Simulation summary

When the (001) surface of CdSnO3 [C2/m] (14.1 Å film) is calculated with DFT (PBE) (remark: doubtful: it includes the strain energy of another functional's geometry), the surface energy per unit area is 0.80 J/m2.

We ran SevenNet-l3i5+D3(BJ) (machine-learned potential) on a (001) slab of orthorhombic PdHfSi [Pnma] (15.0 Å thick layer) and found that its surface energy per unit area is 2.64 J/m2.

We ran DFT (PBEsol) on a (11-20) slab of hexagonal aluminium diboride (AlB2) [P6/mmm] (9.0 Å thick layer) and found that its surface energy per unit area is 2.33 J/m2.

When the (11-20) surface of CdZnSe2 [P3m1] (6.2 Å film) is calculated with PET-MAD-S 1.6 (machine-learned potential), the surface energy per unit area is 0.35 J/m2.

We ran PBE+U+D3(BJ) on a (100) slab of monoclinic HgZn2Mg3O6 [C2] (4.9 Å thick layer) and found that its surface energy per unit area is 1.35 J/m2.

When the (11-20) surface of CuGaSSe [P3m1] (3.9 Å film) is calculated with DFT (PBE), the surface energy per unit area is 0.11 J/m2.

In the lab, Ag (Fm-3m) shows a mean surface energy of 1.14 J/m² (crystal-vapour). When a (001) slab of fcc metallic silver (12.2 Å thick layer) is calculated with vdW-DF, the surface energy per unit area is 0.82 J/m2.

When the (010) surface of Ta2NbC3 [Immm] (9.0 Å film) is calculated with DFT-LDA (remark: doubtful: it includes the strain energy of another functional's geometry), the surface energy per unit area is 2.04 J/m2.

We ran DFT-LDA on a (110) slab of orthorhombic NbTiGe4 [F222] (8.6 Å thick layer) (remark: doubtful: it includes the strain energy of another functional's geometry) and found that its surface energy per unit area is 2.08 J/m2.

We ran DFT (PBEsol) on a (010) slab of orthorhombic VTiSi4 [Amm2] (6.9 Å thick layer) (remark: doubtful: it includes the strain energy of another functional's geometry) and found that its surface energy per unit area is 1.98 J/m2.

When the (11-20) surface of ZrNbCN [P3m1] (7.8 Å film) is calculated with DFT (PBE) (remark: doubtful: it includes the strain energy of another functional's geometry), the surface energy per unit area is 3.10 J/m2.

When a (110) slab of tetragonal PbZnSc2 [P4/mmm] (9.8 Å thick layer) is calculated with DFT (PBE) (remark: doubtful: it includes the strain energy of another functional's geometry), the surface energy per unit area is 0.83 J/m2.

When a (010) slab of orthorhombic Mo2W3 [Fmmm] (4.5 Å thick layer) is calculated with optB88-vdW (remark: doubtful: it includes the strain energy of another functional's geometry), the surface energy per unit area is 3.12 J/m2.

We ran RPBE on a (010) slab of monoclinic GaInN2 [Cm] (6.7 Å thick layer) (remark: doubtful: it includes the strain energy of another functional's geometry) and found that its surface energy per unit area is 1.36 J/m2.

We ran PET-OMAD-S (machine-learned potential) on the (101) surface of CoNiSi4 [P4/mmm] (9.3 Å film) and found that its surface energy per unit area is 1.49 J/m2.

When the (111) surface of IrSi2 [Fm-3m] (16.4 Å film) is calculated with vdW-DF-C09 (remark: doubtful: it includes the strain energy of another functional's geometry), the surface energy per unit area is 1.48 J/m2.